{"formula": "cubic BaO3Ti", "sg": "Pm-3m, cubic", "case": "under uniaxial strain of +1% in the [111] direction", "xc": "GGA-PBE", "effective mass of electrons [m₀]": 0.60, "measured": "BaO3Ti (P4mm): electron mass 6.5 m_e (n-type)"}